Simulation summary

ordered Hf0.75Ti0.25N (space group Cmmm, #65), neutral titanium vacancy, 32-atom cell, from the pure elements / r²SCAN (remark: doubtful) / formation energy: 1.58 eV
YTe2 (space group P4/nmm, #129), neutral tellurium-on-yttrium antisite defect, 24-atom cell, Y-rich / r2SCAN+rVV10 (remark: doubtful: the cell's symmetry or starting geometry may have kept it from a lower structure) / formation energy: 7.44 eV
Ir2AuZn3 (space group P4/mmm), In substituting for Zn (next to 4 Au, 4 Ir and 6 Zn), 1 in 12 / r²SCAN / density of states within about 0.4 eV of the Fermi level: 0.260 states/eV per atom
Mg4In4Sn (space group I4/mmm, #139), neutral indium-on-magnesium antisite defect, 27-atom cell, from the pure elements / GGA-PBEsol / formation energy: 0.23 eV
Ta2PdSe6 (space group C2/m) / r²SCAN / density of states within about 0.4 eV of the Fermi level: 0.149 states/eV per atom
MgMnC2O6 (space group R-3), Fe substituting for Mn, 1 in 4 / PBEsol+SOC / net spin moment of the cell: 19 μB / largest spin moment on one atom: 4.501 μB / largest orbital moment on one atom, in size: 0.697 μB
(10-10) Ti4Ru surface (space group R-3m, #166), 6.4 Å film / HSE03 / calculated band gap: 0.00 eV
(110) ScPdNiGa surface (space group F-43m, #216), 6.5 Å film / GGA-PBEsol / work function: 4.11 eV
Cd7Se5Te2 (space group I-4m2), neutral Se vacancy (site 2 of 3), 28-atom cell, from the pure elements / vdW-DF-cx (remark: doubtful: it includes the strain energy of another functional's geometry) / formation energy: 2.87 eV
Mg4RhAu2Ag (space group R-3m), (11-20) surface, 11.3 Å film / GGA-PBEsol / work function: 4.17 eV
Rb2NaAlH6 (space group Fm-3m, #225), tin incorporated on the aluminum sublattice, 1 in 4 / TM (remark: doubtful: the cell isn't fully relaxed) / net spin moment of the cell: 0.482 μB / largest spin moment on one atom: 0.100 μB
PdAu14In (space group Amm2, #38) / r²SCAN / lattice constant a: 9.610 Å / lattice constant b: 5.773 Å / lattice constant c: 10.12 Å
(100) Sc2Se2Te surface (space group Immm, #71), 5.9 Å film / HSEsol / calculated smallest direct gap: 0.894 eV
(11-20) LaAuSn surface (space group P63mc, #186), 4.8 Å film / r²SCAN (remark: doubtful: it includes the strain energy of another functional's geometry) / surface energy: 1.07 J/m²
NaLa2TaO6 (space group R3), neutral La vacancy (site 1 of 2), 30-atom cell / DFT-LDA (remark: doubtful: the cell, or its vacuum, may be too small for this result) / largest spin moment on one atom: 0.810 μB
Zr4InGe (space group P4/mcc) / r²SCAN / formation energy: -0.52 eV per atom
Cd2Zn5Te7 (space group R3m, #160), neutral zinc vacancy (site 5 of 5), 42-atom cell, from the pure elements / r2SCAN+SOC (remark: doubtful: it includes the strain energy of another functional's geometry) / formation energy: 2.41 eV
(100) ZrSnS4 surface (space group P21, #4), 18.7 Å film / PET-OMAD-S (machine-learned potential) / surface energy: 0.50 J/m²
TaTi2C3 (space group P-3m1, #164), phosphorus incorporated on the carbon sublattice (next to 3 Ta and 3 Ti), 1 in 12 / r²SCAN / density of states within about 0.4 eV of the Fermi level: 0.247 states/eV per atom
WCuAl (space group P3112), (11-20) surface, 8.8 Å film / r2SCAN+SOC / surface energy: 2.14 J/m²
Y3NbO7 (space group C2221, #20) / DFT-LDA / hole mass (harmonic mean over directions): 1.764 m_e
SrBi2Al2O7 (space group R32, #155), silicon incorporated on the aluminum sublattice, 1 in 8 / r²SCAN (remark: doubtful) / net spin moment of the cell: 1 μB
Mg4IrNiIn2 (space group P-6m2), Cd substituting for Mg (next to 3 In, 3 Ir, 4 Mg and 1 Ni), 1 in 16 / DFT-LDA (remark: doubtful: it includes the strain energy of another functional's geometry) / substitution energy: 0.24 eV
(010) BaSbAs surface (space group P21/m, #11), 8.5 Å film / r2SCAN+SOC (remark: doubtful: it includes the strain energy of another functional's geometry) / surface energy: 0.38 J/m²